The (11-20) facet of ordered Hg0.25Cd0.5Zn0.25O in P3m1, #156 (d_slab = 6.9 Å) was studied in PBEsol, where its ionization energy equals 5.80 eV.
ordered K0.5Na0.5ZnF3 in Fm-3m, #225 was studied in SCAN, where its mean electron mass equals 0.47 m_e.
Within rSCAN, Au2CuSn3 in P-3m1, #164 is found to have a density of states within about 0.4 eV of the Fermi level of 0.332 states/eV per atom.
The (110) facet of ordered Zr0.5Ti0.5N in P4/mmm, #123 (d_slab = 8.9 Å) was studied in PBEsol, where its density of states within about 0.2 eV of the Fermi level equals 0.482 states/eV per atom.
Within PBE+D3, nitrogen replacing oxygen in α-quartz silica in P3221, #154 (sublattice concentration 1/18) is found to have a net spin moment of the cell of 1 μB and a largest spin moment on one atom of 0.910 μB.
Within PBE+D3(BJ), a neutral Se vacancy in Ga4TeSeS2 in R3m (32-atom cell) is found to have a net spin moment of the cell of 0.061 μB and a largest spin moment on one atom of 0.006 μB.
GaAlO3 in R32 was studied in PBEsol, where its volume equals 9.1 Å³/atom.
The (001) facet of alpha-Sr2CrO4 (d_slab = 12.7 Å) was studied in r²SCAN (remark: doubtful: it includes the strain energy of another functional's geometry), where its surface energy equals 0.70 J/m2.
ordered Hf0.5Zr0.5GeO4 in I-4, #82 was studied in PBEsol (remark: doubtful), where its hole mass (harmonic mean over directions) equals 2.371 m_e.
The neutral hafnium self-interstitial in HfO2 (hafnium oxide) in P42/nmc, #137 (24-atom simulation cell, +3% equibiaxial strain parallel to (001)) was studied in HSE06@PBE, where its theoretical widest gap near the Fermi level equals 3.559 eV and its theoretical gap between filled and empty levels equals 1.345 eV. As measured, undoped HfO2 (phase not stated) has a band gap of 5.8 eV (approximate).
ordered Si0.875Ge0.125 in P-43m, #215 was studied in LDA (remark: doubtful: it includes the strain energy of another functional's geometry), where its energy of mixing from Ge and Si in the Fd-3m structure equals 4.565 meV/atom.
Bi2SnGeO7 in Imma, #74 was studied in LDA (remark: doubtful: it includes the strain energy of another functional's geometry), where its energy of mixing from Bi2Sn2O7 and Bi2Ge2O7 in the Fd-3m structure equals 0.069 meV/atom.